{"compound": "Cd3Zn2TeSe4", "space_group": "Imm2, orthorhombic", "method": "r²SCAN+rVV10", "lattice thermal conductivity κ_a at 300 K from r2SCAN BTE calculations [W/(m·K)]": 3.50, "BTE-calculated b-direction phonon thermal conductivity κ_ph at 300 K in r2SCAN [W/(m·K)]": 2.60, "r2SCAN BTE lattice thermal conductivity along c at 300 K [W/(m·K)]": 2.82, "phonon mean-free-path at a normalised accumulated thermal conductivity of 0.5 at 300 K (Peierls–Boltzmann equation, r²SCAN) [nm]": 87.8, "direction-averaged phonon thermal conductivity of the isotopically pure crystal at 300 K from the Boltzmann transport equation with r2SCAN [W/(m·K)]": 3.01, "Γ_4ph/Γ_total of heat-carrying phonons at 300 K (r2SCAN, BTE) [%]": 19.3}
{"compound": "Ba3Hf2O7", "space_group": "I4/mmm, tetragonal", "method": "r²SCAN", "lattice thermal conductivity κ_a at 300 K from r2SCAN BTE calculations [W/(m·K)]": 5.12, "BTE-calculated b-direction phonon thermal conductivity κ_ph at 300 K in r2SCAN [W/(m·K)]": 5.12, "r2SCAN BTE lattice thermal conductivity along c at 300 K [W/(m·K)]": 2.70, "phonon mean-free-path at a normalised accumulated thermal conductivity of 0.5 at 300 K (Peierls–Boltzmann equation, r²SCAN) [nm]": 17.7, "direction-averaged phonon thermal conductivity of the isotopically pure crystal at 300 K from the Boltzmann transport equation with r2SCAN [W/(m·K)]": 4.32, "Γ_4ph/Γ_total of heat-carrying phonons at 300 K (r2SCAN, BTE) [%]": 14.4}
{"compound": "Al2Te3", "space_group": "Cc, monoclinic", "method": "r²SCAN", "lattice thermal conductivity κ_a at 300 K from r2SCAN BTE calculations [W/(m·K)]": 3.10, "BTE-calculated b-direction phonon thermal conductivity κ_ph at 300 K in r2SCAN [W/(m·K)]": 2.68, "r2SCAN BTE lattice thermal conductivity along c at 300 K [W/(m·K)]": 4.24, "phonon mean-free-path at a normalised accumulated thermal conductivity of 0.5 at 300 K (Peierls–Boltzmann equation, r²SCAN) [nm]": 72.4, "direction-averaged phonon thermal conductivity of the isotopically pure crystal at 300 K from the Boltzmann transport equation with r2SCAN [W/(m·K)]": 3.35, "Γ_4ph/Γ_total of heat-carrying phonons at 300 K (r2SCAN, BTE) [%]": 11.9}
{"compound": "LaOS", "space_group": "Cmce, orthorhombic", "method": "r²SCAN", "lattice thermal conductivity κ_a at 300 K from r2SCAN BTE calculations [W/(m·K)]": 3.84, "BTE-calculated b-direction phonon thermal conductivity κ_ph at 300 K in r2SCAN [W/(m·K)]": 7.05, "r2SCAN BTE lattice thermal conductivity along c at 300 K [W/(m·K)]": 6.93, "phonon mean-free-path at a normalised accumulated thermal conductivity of 0.5 at 300 K (Peierls–Boltzmann equation, r²SCAN) [nm]": 30.9, "direction-averaged phonon thermal conductivity of the isotopically pure crystal at 300 K from the Boltzmann transport equation with r2SCAN [W/(m·K)]": 5.95, "Γ_4ph/Γ_total of heat-carrying phonons at 300 K (r2SCAN, BTE) [%]": 5.1}
{"compound": "GaAl3N4", "space_group": "Pm", "method": "r²SCAN", "lattice thermal conductivity κ_a at 300 K from r2SCAN BTE calculations [W/(m·K)]": 123.17, "BTE-calculated b-direction phonon thermal conductivity κ_ph at 300 K in r2SCAN [W/(m·K)]": 174.52, "r2SCAN BTE lattice thermal conductivity along c at 300 K [W/(m·K)]": 130.69, "phonon mean-free-path at a normalised accumulated thermal conductivity of 0.5 at 300 K (Peierls–Boltzmann equation, r²SCAN) [nm]": 518.2, "direction-averaged phonon thermal conductivity of the isotopically pure crystal at 300 K from the Boltzmann transport equation with r2SCAN [W/(m·K)]": 148.36, "Γ_4ph/Γ_total of heat-carrying phonons at 300 K (r2SCAN, BTE) [%]": 1.9}
{"compound": "SmScO3", "space_group": "Pnma", "method": "r²SCAN", "lattice thermal conductivity κ_a at 300 K from r2SCAN BTE calculations [W/(m·K)]": 4.54, "BTE-calculated b-direction phonon thermal conductivity κ_ph at 300 K in r2SCAN [W/(m·K)]": 4.12, "r2SCAN BTE lattice thermal conductivity along c at 300 K [W/(m·K)]": 4.93, "phonon mean-free-path at a normalised accumulated thermal conductivity of 0.5 at 300 K (Peierls–Boltzmann equation, r²SCAN) [nm]": 60.2, "direction-averaged phonon thermal conductivity of the isotopically pure crystal at 300 K from the Boltzmann transport equation with r2SCAN [W/(m·K)]": 4.58, "Γ_4ph/Γ_total of heat-carrying phonons at 300 K (r2SCAN, BTE) [%]": 12.3}
{"compound": "InAsS4", "space_group": "I-4, tetragonal", "method": "r²SCAN+rVV10", "lattice thermal conductivity κ_a at 300 K from r2SCAN BTE calculations [W/(m·K)]": 2.19, "BTE-calculated b-direction phonon thermal conductivity κ_ph at 300 K in r2SCAN [W/(m·K)]": 2.19, "r2SCAN BTE lattice thermal conductivity along c at 300 K [W/(m·K)]": 3.37, "phonon mean-free-path at a normalised accumulated thermal conductivity of 0.5 at 300 K (Peierls–Boltzmann equation, r²SCAN) [nm]": 33.0, "direction-averaged phonon thermal conductivity of the isotopically pure crystal at 300 K from the Boltzmann transport equation with r2SCAN [W/(m·K)]": 2.60, "Γ_4ph/Γ_total of heat-carrying phonons at 300 K (r2SCAN, BTE) [%]": 12.4}
{"compound": "Zn2SiO4 phase III", "method": "r²SCAN", "lattice thermal conductivity κ_a at 300 K from r2SCAN BTE calculations [W/(m·K)]": 8.86, "BTE-calculated b-direction phonon thermal conductivity κ_ph at 300 K in r2SCAN [W/(m·K)]": 12.90, "r2SCAN BTE lattice thermal conductivity along c at 300 K [W/(m·K)]": 12.85, "phonon mean-free-path at a normalised accumulated thermal conductivity of 0.5 at 300 K (Peierls–Boltzmann equation, r²SCAN) [nm]": 117.4, "direction-averaged phonon thermal conductivity of the isotopically pure crystal at 300 K from the Boltzmann transport equation with r2SCAN [W/(m·K)]": 11.85, "Γ_4ph/Γ_total of heat-carrying phonons at 300 K (r2SCAN, BTE) [%]": 8.0}
{"compound": "Ga2SiTe", "space_group": "I-42d, tetragonal", "method": "r²SCAN+rVV10", "lattice thermal conductivity κ_a at 300 K from r2SCAN BTE calculations [W/(m·K)]": 12.77, "BTE-calculated b-direction phonon thermal conductivity κ_ph at 300 K in r2SCAN [W/(m·K)]": 12.77, "r2SCAN BTE lattice thermal conductivity along c at 300 K [W/(m·K)]": 11.12, "phonon mean-free-path at a normalised accumulated thermal conductivity of 0.5 at 300 K (Peierls–Boltzmann equation, r²SCAN) [nm]": 165.9, "direction-averaged phonon thermal conductivity of the isotopically pure crystal at 300 K from the Boltzmann transport equation with r2SCAN [W/(m·K)]": 12.62, "Γ_4ph/Γ_total of heat-carrying phonons at 300 K (r2SCAN, BTE) [%]": 10.2}
{"compound": "alpha-rhombohedral B", "method": "r²SCAN", "lattice thermal conductivity κ_a at 300 K from r2SCAN BTE calculations [W/(m·K)]": 88.76, "BTE-calculated b-direction phonon thermal conductivity κ_ph at 300 K in r2SCAN [W/(m·K)]": 88.76, "r2SCAN BTE lattice thermal conductivity along c at 300 K [W/(m·K)]": 172.01, "phonon mean-free-path at a normalised accumulated thermal conductivity of 0.5 at 300 K (Peierls–Boltzmann equation, r²SCAN) [nm]": 253.8, "direction-averaged phonon thermal conductivity of the isotopically pure crystal at 300 K from the Boltzmann transport equation with r2SCAN [W/(m·K)]": 136.02, "Γ_4ph/Γ_total of heat-carrying phonons at 300 K (r2SCAN, BTE) [%]": 1.4, "experiment": "B (phase not stated): thermal conductivity = 27.6 W/(m K) (300 K), thermal conductivity = 28.6 W/(m K) (polycrystal, 293 K)"}
{"compound": "Zr3GeO8", "space_group": "I-42m", "method": "r²SCAN", "lattice thermal conductivity κ_a at 300 K from r2SCAN BTE calculations [W/(m·K)]": 4.76, "BTE-calculated b-direction phonon thermal conductivity κ_ph at 300 K in r2SCAN [W/(m·K)]": 4.76, "r2SCAN BTE lattice thermal conductivity along c at 300 K [W/(m·K)]": 3.77, "phonon mean-free-path at a normalised accumulated thermal conductivity of 0.5 at 300 K (Peierls–Boltzmann equation, r²SCAN) [nm]": 9.4, "direction-averaged phonon thermal conductivity of the isotopically pure crystal at 300 K from the Boltzmann transport equation with r2SCAN [W/(m·K)]": 4.46, "Γ_4ph/Γ_total of heat-carrying phonons at 300 K (r2SCAN, BTE) [%]": 10.1}
{"compound": "MgMo3S4", "space_group": "P-1, triclinic", "method": "r²SCAN", "lattice thermal conductivity κ_a at 300 K from r2SCAN BTE calculations [W/(m·K)]": 2.11, "BTE-calculated b-direction phonon thermal conductivity κ_ph at 300 K in r2SCAN [W/(m·K)]": 2.16, "r2SCAN BTE lattice thermal conductivity along c at 300 K [W/(m·K)]": 2.63, "phonon mean-free-path at a normalised accumulated thermal conductivity of 0.5 at 300 K (Peierls–Boltzmann equation, r²SCAN) [nm]": 36.0, "direction-averaged phonon thermal conductivity of the isotopically pure crystal at 300 K from the Boltzmann transport equation with r2SCAN [W/(m·K)]": 2.30, "Γ_4ph/Γ_total of heat-carrying phonons at 300 K (r2SCAN, BTE) [%]": 16.5}
{"compound": "Ga4GeSb2Te", "space_group": "I-42m, tetragonal", "method": "r²SCAN", "lattice thermal conductivity κ_a at 300 K from r2SCAN BTE calculations [W/(m·K)]": 13.40, "BTE-calculated b-direction phonon thermal conductivity κ_ph at 300 K in r2SCAN [W/(m·K)]": 13.40, "r2SCAN BTE lattice thermal conductivity along c at 300 K [W/(m·K)]": 12.40, "phonon mean-free-path at a normalised accumulated thermal conductivity of 0.5 at 300 K (Peierls–Boltzmann equation, r²SCAN) [nm]": 126.4, "direction-averaged phonon thermal conductivity of the isotopically pure crystal at 300 K from the Boltzmann transport equation with r2SCAN [W/(m·K)]": 13.36, "Γ_4ph/Γ_total of heat-carrying phonons at 300 K (r2SCAN, BTE) [%]": 10.4}
{"compound": "CdIn2GeN4", "space_group": "I-42m, tetragonal", "method": "r²SCAN", "lattice thermal conductivity κ_a at 300 K from r2SCAN BTE calculations [W/(m·K)]": 37.29, "BTE-calculated b-direction phonon thermal conductivity κ_ph at 300 K in r2SCAN [W/(m·K)]": 37.29, "r2SCAN BTE lattice thermal conductivity along c at 300 K [W/(m·K)]": 33.24, "phonon mean-free-path at a normalised accumulated thermal conductivity of 0.5 at 300 K (Peierls–Boltzmann equation, r²SCAN) [nm]": 248.6, "direction-averaged phonon thermal conductivity of the isotopically pure crystal at 300 K from the Boltzmann transport equation with r2SCAN [W/(m·K)]": 37.86, "Γ_4ph/Γ_total of heat-carrying phonons at 300 K (r2SCAN, BTE) [%]": 5.4}
{"compound": "CaFe2O4-type BaLa2O4", "method": "r²SCAN", "lattice thermal conductivity κ_a at 300 K from r2SCAN BTE calculations [W/(m·K)]": 1.50, "BTE-calculated b-direction phonon thermal conductivity κ_ph at 300 K in r2SCAN [W/(m·K)]": 2.73, "r2SCAN BTE lattice thermal conductivity along c at 300 K [W/(m·K)]": 1.34, "phonon mean-free-path at a normalised accumulated thermal conductivity of 0.5 at 300 K (Peierls–Boltzmann equation, r²SCAN) [nm]": 12.5, "direction-averaged phonon thermal conductivity of the isotopically pure crystal at 300 K from the Boltzmann transport equation with r2SCAN [W/(m·K)]": 1.86, "Γ_4ph/Γ_total of heat-carrying phonons at 300 K (r2SCAN, BTE) [%]": 17.5}
{"compound": "Ag2Ga2SeS3", "space_group": "C2, monoclinic", "method": "r²SCAN", "lattice thermal conductivity κ_a at 300 K from r2SCAN BTE calculations [W/(m·K)]": 0.79, "BTE-calculated b-direction phonon thermal conductivity κ_ph at 300 K in r2SCAN [W/(m·K)]": 0.79, "r2SCAN BTE lattice thermal conductivity along c at 300 K [W/(m·K)]": 0.85, "phonon mean-free-path at a normalised accumulated thermal conductivity of 0.5 at 300 K (Peierls–Boltzmann equation, r²SCAN) [nm]": 7.9, "direction-averaged phonon thermal conductivity of the isotopically pure crystal at 300 K from the Boltzmann transport equation with r2SCAN [W/(m·K)]": 0.79, "Γ_4ph/Γ_total of heat-carrying phonons at 300 K (r2SCAN, BTE) [%]": 27.6}
{"compound": "hexagonal La2O3", "space_group": "P-3m1, trigonal", "method": "r²SCAN", "lattice thermal conductivity κ_a at 300 K from r2SCAN BTE calculations [W/(m·K)]": 4.07, "BTE-calculated b-direction phonon thermal conductivity κ_ph at 300 K in r2SCAN [W/(m·K)]": 4.07, "r2SCAN BTE lattice thermal conductivity along c at 300 K [W/(m·K)]": 3.97, "phonon mean-free-path at a normalised accumulated thermal conductivity of 0.5 at 300 K (Peierls–Boltzmann equation, r²SCAN) [nm]": 11.7, "direction-averaged phonon thermal conductivity of the isotopically pure crystal at 300 K from the Boltzmann transport equation with r2SCAN [W/(m·K)]": 4.03, "Γ_4ph/Γ_total of heat-carrying phonons at 300 K (r2SCAN, BTE) [%]": 16.0}
{"compound": "MgCdTeSe", "space_group": "R3m, rhombohedral", "method": "r²SCAN+rVV10", "lattice thermal conductivity κ_a at 300 K from r2SCAN BTE calculations [W/(m·K)]": 7.02, "BTE-calculated b-direction phonon thermal conductivity κ_ph at 300 K in r2SCAN [W/(m·K)]": 7.02, "r2SCAN BTE lattice thermal conductivity along c at 300 K [W/(m·K)]": 5.61, "phonon mean-free-path at a normalised accumulated thermal conductivity of 0.5 at 300 K (Peierls–Boltzmann equation, r²SCAN) [nm]": 48.5, "direction-averaged phonon thermal conductivity of the isotopically pure crystal at 300 K from the Boltzmann transport equation with r2SCAN [W/(m·K)]": 6.74, "Γ_4ph/Γ_total of heat-carrying phonons at 300 K (r2SCAN, BTE) [%]": 24.3}
{"compound": "In2Ti2O7", "space_group": "C2/m, monoclinic", "method": "r²SCAN", "lattice thermal conductivity κ_a at 300 K from r2SCAN BTE calculations [W/(m·K)]": 6.47, "BTE-calculated b-direction phonon thermal conductivity κ_ph at 300 K in r2SCAN [W/(m·K)]": 5.81, "r2SCAN BTE lattice thermal conductivity along c at 300 K [W/(m·K)]": 6.14, "phonon mean-free-path at a normalised accumulated thermal conductivity of 0.5 at 300 K (Peierls–Boltzmann equation, r²SCAN) [nm]": 45.7, "direction-averaged phonon thermal conductivity of the isotopically pure crystal at 300 K from the Boltzmann transport equation with r2SCAN [W/(m·K)]": 6.14, "Γ_4ph/Γ_total of heat-carrying phonons at 300 K (r2SCAN, BTE) [%]": 11.8}
{"compound": "MgZnTi2O6", "space_group": "R3, rhombohedral", "method": "r²SCAN", "lattice thermal conductivity κ_a at 300 K from r2SCAN BTE calculations [W/(m·K)]": 6.55, "BTE-calculated b-direction phonon thermal conductivity κ_ph at 300 K in r2SCAN [W/(m·K)]": 6.55, "r2SCAN BTE lattice thermal conductivity along c at 300 K [W/(m·K)]": 5.87, "phonon mean-free-path at a normalised accumulated thermal conductivity of 0.5 at 300 K (Peierls–Boltzmann equation, r²SCAN) [nm]": 49.6, "direction-averaged phonon thermal conductivity of the isotopically pure crystal at 300 K from the Boltzmann transport equation with r2SCAN [W/(m·K)]": 6.39, "Γ_4ph/Γ_total of heat-carrying phonons at 300 K (r2SCAN, BTE) [%]": 10.7}
{"compound": "ordered Hf0.25Zr0.75O2", "space_group": "I-42m, tetragonal", "method": "r²SCAN", "lattice thermal conductivity κ_a at 300 K from r2SCAN BTE calculations [W/(m·K)]": 3.79, "BTE-calculated b-direction phonon thermal conductivity κ_ph at 300 K in r2SCAN [W/(m·K)]": 3.79, "r2SCAN BTE lattice thermal conductivity along c at 300 K [W/(m·K)]": 3.03, "phonon mean-free-path at a normalised accumulated thermal conductivity of 0.5 at 300 K (Peierls–Boltzmann equation, r²SCAN) [nm]": 1.5, "direction-averaged phonon thermal conductivity of the isotopically pure crystal at 300 K from the Boltzmann transport equation with r2SCAN [W/(m·K)]": 3.54, "Γ_4ph/Γ_total of heat-carrying phonons at 300 K (r2SCAN, BTE) [%]": 13.0}
{"compound": "wolframite-type ScNbO4", "method": "r²SCAN", "lattice thermal conductivity κ_a at 300 K from r2SCAN BTE calculations [W/(m·K)]": 8.80, "BTE-calculated b-direction phonon thermal conductivity κ_ph at 300 K in r2SCAN [W/(m·K)]": 5.71, "r2SCAN BTE lattice thermal conductivity along c at 300 K [W/(m·K)]": 10.48, "phonon mean-free-path at a normalised accumulated thermal conductivity of 0.5 at 300 K (Peierls–Boltzmann equation, r²SCAN) [nm]": 22.7, "direction-averaged phonon thermal conductivity of the isotopically pure crystal at 300 K from the Boltzmann transport equation with r2SCAN [W/(m·K)]": 8.34, "Γ_4ph/Γ_total of heat-carrying phonons at 300 K (r2SCAN, BTE) [%]": 3.8}
{"compound": "ErYAl2O6", "space_group": "Pmc21, orthorhombic", "method": "r²SCAN", "lattice thermal conductivity κ_a at 300 K from r2SCAN BTE calculations [W/(m·K)]": 9.41, "BTE-calculated b-direction phonon thermal conductivity κ_ph at 300 K in r2SCAN [W/(m·K)]": 9.92, "r2SCAN BTE lattice thermal conductivity along c at 300 K [W/(m·K)]": 8.46, "phonon mean-free-path at a normalised accumulated thermal conductivity of 0.5 at 300 K (Peierls–Boltzmann equation, r²SCAN) [nm]": 94.3, "direction-averaged phonon thermal conductivity of the isotopically pure crystal at 300 K from the Boltzmann transport equation with r2SCAN [W/(m·K)]": 9.32, "Γ_4ph/Γ_total of heat-carrying phonons at 300 K (r2SCAN, BTE) [%]": 3.5}
{"compound": "Al2GeS", "space_group": "I-42d", "method": "r²SCAN", "lattice thermal conductivity κ_a at 300 K from r2SCAN BTE calculations [W/(m·K)]": 16.37, "BTE-calculated b-direction phonon thermal conductivity κ_ph at 300 K in r2SCAN [W/(m·K)]": 16.37, "r2SCAN BTE lattice thermal conductivity along c at 300 K [W/(m·K)]": 17.39, "phonon mean-free-path at a normalised accumulated thermal conductivity of 0.5 at 300 K (Peierls–Boltzmann equation, r²SCAN) [nm]": 149.1, "direction-averaged phonon thermal conductivity of the isotopically pure crystal at 300 K from the Boltzmann transport equation with r2SCAN [W/(m·K)]": 17.47, "Γ_4ph/Γ_total of heat-carrying phonons at 300 K (r2SCAN, BTE) [%]": 7.0}
{"compound": "HgMoO4", "space_group": "C2/c, monoclinic", "method": "r²SCAN", "lattice thermal conductivity κ_a at 300 K from r2SCAN BTE calculations [W/(m·K)]": 4.48, "BTE-calculated b-direction phonon thermal conductivity κ_ph at 300 K in r2SCAN [W/(m·K)]": 1.56, "r2SCAN BTE lattice thermal conductivity along c at 300 K [W/(m·K)]": 3.56, "phonon mean-free-path at a normalised accumulated thermal conductivity of 0.5 at 300 K (Peierls–Boltzmann equation, r²SCAN) [nm]": 19.2, "direction-averaged phonon thermal conductivity of the isotopically pure crystal at 300 K from the Boltzmann transport equation with r2SCAN [W/(m·K)]": 2.95, "Γ_4ph/Γ_total of heat-carrying phonons at 300 K (r2SCAN, BTE) [%]": 13.9}
{"compound": "YScO2(O2)", "space_group": "Cm, monoclinic", "method": "r²SCAN", "lattice thermal conductivity κ_a at 300 K from r2SCAN BTE calculations [W/(m·K)]": 13.72, "BTE-calculated b-direction phonon thermal conductivity κ_ph at 300 K in r2SCAN [W/(m·K)]": 12.19, "r2SCAN BTE lattice thermal conductivity along c at 300 K [W/(m·K)]": 11.18, "phonon mean-free-path at a normalised accumulated thermal conductivity of 0.5 at 300 K (Peierls–Boltzmann equation, r²SCAN) [nm]": 35.4, "direction-averaged phonon thermal conductivity of the isotopically pure crystal at 300 K from the Boltzmann transport equation with r2SCAN [W/(m·K)]": 12.35, "Γ_4ph/Γ_total of heat-carrying phonons at 300 K (r2SCAN, BTE) [%]": 3.5}
{"compound": "TlSe-type TlInTe2", "method": "r²SCAN+rVV10", "lattice thermal conductivity κ_a at 300 K from r2SCAN BTE calculations [W/(m·K)]": 0.31, "BTE-calculated b-direction phonon thermal conductivity κ_ph at 300 K in r2SCAN [W/(m·K)]": 0.31, "r2SCAN BTE lattice thermal conductivity along c at 300 K [W/(m·K)]": 1.00, "phonon mean-free-path at a normalised accumulated thermal conductivity of 0.5 at 300 K (Peierls–Boltzmann equation, r²SCAN) [nm]": 3.8, "direction-averaged phonon thermal conductivity of the isotopically pure crystal at 300 K from the Boltzmann transport equation with r2SCAN [W/(m·K)]": 0.54, "Γ_4ph/Γ_total of heat-carrying phonons at 300 K (r2SCAN, BTE) [%]": 29.0, "experiment": "thermal conductivity = 0.46 W/(m K) (303 K, lattice part), thermal conductivity = 0.5 W/(m K) (TlSe type)"}
{"compound": "ordered Mg0.5Hg0.5Te", "space_group": "R3m, rhombohedral", "method": "r²SCAN+rVV10", "lattice thermal conductivity κ_a at 300 K from r2SCAN BTE calculations [W/(m·K)]": 1.77, "BTE-calculated b-direction phonon thermal conductivity κ_ph at 300 K in r2SCAN [W/(m·K)]": 1.77, "r2SCAN BTE lattice thermal conductivity along c at 300 K [W/(m·K)]": 1.13, "phonon mean-free-path at a normalised accumulated thermal conductivity of 0.5 at 300 K (Peierls–Boltzmann equation, r²SCAN) [nm]": 16.8, "direction-averaged phonon thermal conductivity of the isotopically pure crystal at 300 K from the Boltzmann transport equation with r2SCAN [W/(m·K)]": 1.57, "Γ_4ph/Γ_total of heat-carrying phonons at 300 K (r2SCAN, BTE) [%]": 34.0}
{"compound": "Ga2SbP", "space_group": "I-42d", "method": "r²SCAN", "lattice thermal conductivity κ_a at 300 K from r2SCAN BTE calculations [W/(m·K)]": 29.30, "BTE-calculated b-direction phonon thermal conductivity κ_ph at 300 K in r2SCAN [W/(m·K)]": 29.30, "r2SCAN BTE lattice thermal conductivity along c at 300 K [W/(m·K)]": 25.79, "phonon mean-free-path at a normalised accumulated thermal conductivity of 0.5 at 300 K (Peierls–Boltzmann equation, r²SCAN) [nm]": 295.6, "direction-averaged phonon thermal conductivity of the isotopically pure crystal at 300 K from the Boltzmann transport equation with r2SCAN [W/(m·K)]": 29.30, "Γ_4ph/Γ_total of heat-carrying phonons at 300 K (r2SCAN, BTE) [%]": 12.6}
{"compound": "wulfenite (PbMoO4)", "space_group": "I41/a, tetragonal", "method": "r²SCAN", "lattice thermal conductivity κ_a at 300 K from r2SCAN BTE calculations [W/(m·K)]": 1.40, "BTE-calculated b-direction phonon thermal conductivity κ_ph at 300 K in r2SCAN [W/(m·K)]": 1.40, "r2SCAN BTE lattice thermal conductivity along c at 300 K [W/(m·K)]": 1.24, "phonon mean-free-path at a normalised accumulated thermal conductivity of 0.5 at 300 K (Peierls–Boltzmann equation, r²SCAN) [nm]": 4.3, "direction-averaged phonon thermal conductivity of the isotopically pure crystal at 300 K from the Boltzmann transport equation with r2SCAN [W/(m·K)]": 1.35, "Γ_4ph/Γ_total of heat-carrying phonons at 300 K (r2SCAN, BTE) [%]": 15.8, "experiment": "thermal conductivity = 1.5 W/(m K) (same along a and c), thermal conductivity = 1.5 W/(m K) (along c)"}
{"compound": "MgCd2ZnTe4", "space_group": "I-4, tetragonal", "method": "r²SCAN", "lattice thermal conductivity κ_a at 300 K from r2SCAN BTE calculations [W/(m·K)]": 5.13, "BTE-calculated b-direction phonon thermal conductivity κ_ph at 300 K in r2SCAN [W/(m·K)]": 5.13, "r2SCAN BTE lattice thermal conductivity along c at 300 K [W/(m·K)]": 4.83, "phonon mean-free-path at a normalised accumulated thermal conductivity of 0.5 at 300 K (Peierls–Boltzmann equation, r²SCAN) [nm]": 190.2, "direction-averaged phonon thermal conductivity of the isotopically pure crystal at 300 K from the Boltzmann transport equation with r2SCAN [W/(m·K)]": 5.11, "Γ_4ph/Γ_total of heat-carrying phonons at 300 K (r2SCAN, BTE) [%]": 18.4}
{"compound": "CsLaSe2", "space_group": "R-3m, rhombohedral", "method": "r²SCAN", "lattice thermal conductivity κ_a at 300 K from r2SCAN BTE calculations [W/(m·K)]": 2.38, "BTE-calculated b-direction phonon thermal conductivity κ_ph at 300 K in r2SCAN [W/(m·K)]": 2.38, "r2SCAN BTE lattice thermal conductivity along c at 300 K [W/(m·K)]": 1.42, "phonon mean-free-path at a normalised accumulated thermal conductivity of 0.5 at 300 K (Peierls–Boltzmann equation, r²SCAN) [nm]": 14.2, "direction-averaged phonon thermal conductivity of the isotopically pure crystal at 300 K from the Boltzmann transport equation with r2SCAN [W/(m·K)]": 2.07, "Γ_4ph/Γ_total of heat-carrying phonons at 300 K (r2SCAN, BTE) [%]": 10.2}